Computed values

## α-cristobalite SiO2(101) slab terminated by 4.9 single Si–OH groups per nm² of surface, etch step (*O)2(*S)SiF + HF(g) → (*O)2SiF2 + *SH (HF breaking the Si-S back bond; S in place of one of the site's O neighbours), A_cell = 1.63 nm²
HSE06-D3(BJ)//r2SCAN+rVV10 results
calculated electronic gap of the starting thin slab model, counting surface states: 6.44 eV
HOMO level of the slab before the etch step (E_vac = 0): -7.87 eV
slab LUMO energy vs. vacuum before the reaction step: -1.43 eV
calculated gap between the highest occupied and lowest unoccupied levels of the thin slab at the TS, including surface states: 7.39 eV
calculated gap between the highest occupied and lowest unoccupied levels of the thin slab with adsorbed products, including surface states: 6.13 eV

## (100) silicon with a 2×1 dimer reconstruction and every dimer atom singly F-terminated, etch step (*Si)2(*SiF)Si• + FNO(g) → (*Si)2(*SiF)SiF + NO(g) (the dangling bond taking F from FNO), A_cell = 1.18 nm²
HSE06-D3(BJ)//r2SCAN+rVV10 results
remark: its k-points omit Γ, so the gap may be too wide
calculated electronic gap of the starting thin slab model, counting surface states: 1.44 eV
HOMO level of the slab before the etch step (E_vac = 0): -6.73 eV
slab LUMO energy vs. vacuum before the reaction step: -5.29 eV